r2SCAN+rVV10 predicts that Sb-121 Mossbauer data on Ga1 Sb1 Te2 (space group R-3m, No. 166) has a Sb Mössbauer shift δ (w.r.t. InSb) of -5.94 mm/s, a Sb Mössbauer quadrupole coupling constant e²qQ of -0.38 mm/s, a Sb-site Vzz of 0.86 ×10²¹ V/m² and an asymmetry parameter η of the Sb EFG tensor of 0.00.

r2SCAN gives C1 Cr1 Ga1 Mn1 (space group P-6m2, No. 187) a formation enthalpy of -0.13 eV/atom.

r2SCAN gives Rb4Ac3InO8 (space group R-3m) an energy separation ΔE to the next valence band of 0.00 eV.

HSE06 predicts that H1 Pa1 Rh2 Ru1 (space group P4/mmm, No. 123) has a calculated electronic band gap of 0.00 eV.

r2SCAN gives Fe4 Ga2 Ni1 (space group R-3m, No. 166) a G-modulus of 75.3 GPa, an E-modulus of 195 GPa, a Poisson's ratio (μ) of 0.30, a mass density of 8.29 g/cc, a bulk modulus (K) of 160 GPa and a universal anisotropy factor AU of 2.0.

HSE06 predicts that Ni3 S2 (space group P-42_1m, No. 113) has a magnitude of the largest Ni magnetic moment within atomic spheres of 0.90 μB.

r2SCAN predicts that Li1 Ru5 V4 (space group P4/mmm, No. 123) has a V 3d PDOS at EF (states/eV/V atom) of 1.00 and a Ru 4d PDOS at EF (states/eV/Ru atom) of 0.37.

r2SCAN+rVV10 gives Bi4 Hf1 (space group P4/mcc, No. 124) a width of the photon-energy range with hyperbolic dispersion of 0.00 eV and an average interband ε₂ between 800 and 2500 nm of 41.